formula & symmetry & theory & remark & enthalpy of mixing ΔH$_{mix}$ from the R$\bar{3}$m end members Ba$_{2}$SbBr and Ba$_{2}$BiBr [meV atom⁻¹] \\
\hline
Ba$_{6}$BiSb$_{2}$Br$_{3}$ & C2/m & DFT (LDA) & doubtful: it includes the strain energy of another functional's geometry & 0.337 \\